First-principles data

HSE06//r²SCAN+rVV10 predicts that anatase TiO2(001) with 3.1 O nm⁻² substituted by S, starting from the clean surface (simulation cell with a 1.28 nm² cross-section parallel to the surface) (remark: the starting surface has a lower form) has a highest occupied level of the slab's upper half (relative to vacuum) of -6.82 eV and a lowest unoccupied level of the slab's upper half (relative to vacuum) of -5.26 eV. r²SCAN+rVV10 predicts that a rearranged form of hydroxylated tetragonal SrTiO3(001), SrO-ended, with OH that bridge two Sr and lattice OH, after replacing 1.7 OH per nm² by Cl (1.21 nm² cell) has a highest occupied level of the slab's upper half (relative to vacuum) of -6.35 eV and a lowest unoccupied level of the slab's upper half (relative to vacuum) of -3.73 eV. HSE06//r²SCAN+rVV10 predicts that initially unmodified, bare monoclinic WO3(001) in which 1.8 O per square nanometre have each given way to 2 Br (simulation cell with a 1.08 nm² cross-section parallel to the surface) has a highest occupied level of the slab's upper half (relative to vacuum) of -7.89 eV and a lowest unoccupied level of the slab's upper half (relative to vacuum) of -6.37 eV. r²SCAN+rVV10 predicts that pristine rutile GeO2(110) after adsorption of 3.7 HBr/nm² (simulation cell with a 1.07 nm² cross-section parallel to the surface) (remark: sensitive to the slab's thickness) has a highest occupied level of the slab's upper half (relative to vacuum) of -7.05 eV and a lowest unoccupied level of the slab's upper half (relative to vacuum) of -4.92 eV. HSE06//r²SCAN+rVV10 gives a rearranged form of α-cristobalite SiO2(101) with NH2, after adsorbing 3.7 HF per nm² (1.63 nm² cell) (remark: the surface is metastable, as it has a lower form) a highest occupied level of the slab's upper half (relative to vacuum) of -6.51 eV and a lowest unoccupied level of the slab's upper half (relative to vacuum) of -0.69 eV. HSE06//r²SCAN+rVV10 predicts that GaN(10-10), initially unterminated, after 4.1 N/nm² were exchanged for 3 Br each (simulation cell with a 0.99 nm² cross-section parallel to the surface) (remark: a rebuilt layer, which a real surface needn't reach) has a highest occupied level of the slab's upper half (relative to vacuum) of -7.37 eV and a lowest unoccupied level of the slab's upper half (relative to vacuum) of -3.93 eV. r²SCAN+rVV10 predicts that S-adsorbed Ge(100) (θ = 6.3 S/nm², clean starting surface: p(2×2), buckled dimers) (simulation cell with a 1.28 nm² cross-section parallel to the surface) (remark: a rebuilt layer, which a real surface needn't reach; this method missed its lab check on level shifts) has a highest occupied level of the slab's upper half (relative to vacuum) of -5.54 eV and a lowest unoccupied level of the slab's upper half (relative to vacuum) of -5.16 eV. HSE06//r²SCAN+rVV10 predicts that a rearranged form of fluorinated α-Al2O3(1-102), with terminal F and bridging F, after replacing 1.6 O per nm² by 2 F each (simulation cell with a 1.22 nm² cross-section parallel to the surface) (remark: a rebuilt layer, which a real surface needn't reach) has a highest occupied level of the slab's upper half (relative to vacuum) of -10.28 eV and a lowest unoccupied level of the slab's upper half (relative to vacuum) of -2.71 eV. r²SCAN+rVV10 gives initially bare α-MoO3(010), after adsorbing 7.0 HCl per nm² (1.29 nm² cell) (remark: a rebuilt layer, which a real surface needn't reach; the slab may be too thin) a highest occupied level of the slab's upper half (relative to vacuum) of -8.14 eV and a lowest unoccupied level of the slab's upper half (relative to vacuum) of -6.25 eV. HSE06//r²SCAN+rVV10 gives HCl-modified AlN(0001) (1.0 HCl adsorbed per nm², top Al initially 75% NH2-capped and 25% NH3-capped) (simulation cell with a 1.00 nm² cross-section parallel to the surface) (remark: a rebuilt layer, which a real surface needn't reach; the polar slab has an unscreened field) a highest occupied level of the slab's upper half (relative to vacuum) of -6.35 eV and a lowest unoccupied level of the slab's upper half (relative to vacuum) of -1.22 eV. HSE06//r²SCAN+rVV10 gives Cl-substituted OH/Si(111) (one OH atop each outermost Si, 5.2 OH per nm² replaced) (simulation cell with a 1.15 nm² cross-section parallel to the surface) (remark: r2SCAN+rVV10 missed its lab check on level shifts) a highest occupied level of the slab's upper half (relative to vacuum) of -5.86 eV and a lowest unoccupied level of the slab's upper half (relative to vacuum) of -4.26 eV. r²SCAN+rVV10 predicts that β-phase Si3N4(10-10) with 4.5 NH2 and 4.5 NH per nm² and 4.5 HCl per nm² adsorbed on it (simulation cell with a 1.32 nm² cross-section parallel to the surface) has a highest occupied level of the slab's upper half (relative to vacuum) of -5.51 eV and a lowest unoccupied level of the slab's upper half (relative to vacuum) of -1.08 eV. r²SCAN+rVV10 predicts that 4H-SiC(0001)–H (one H per topmost Si) after I substitution at 9.2 sites per nm² (simulation cell with a 0.98 nm² cross-section parallel to the surface) (remark: a rebuilt layer, which a real surface needn't reach; on the hexagonally stacked one of this polytype's two terraces; this method missed its lab check on level shifts) has a highest occupied level of the slab's upper half (relative to vacuum) of -5.69 eV and a lowest unoccupied level of the slab's upper half (relative to vacuum) of -4.73 eV. HSE06//r²SCAN+rVV10 gives clean Si0.5Ge0.5(100)-p(2×2) with asymmetric dimers after uptake of 6.5 Cl/nm² (simulation cell with a 1.23 nm² cross-section parallel to the surface) (remark: one random arrangement of the alloy; r2SCAN+rVV10 missed its lab check on level shifts) a highest occupied level of the slab's upper half (relative to vacuum) of -6.58 eV and a lowest unoccupied level of the slab's upper half (relative to vacuum) of -4.89 eV. HSE06//r²SCAN+rVV10 gives pristine rutile SnO2(110) after adsorption of 2.3 HF/nm² (simulation cell with a 1.29 nm² cross-section parallel to the surface) (remark: sensitive to the slab's thickness) a highest occupied level of the slab's upper half (relative to vacuum) of -9.01 eV and a lowest unoccupied level of the slab's upper half (relative to vacuum) of -5.63 eV.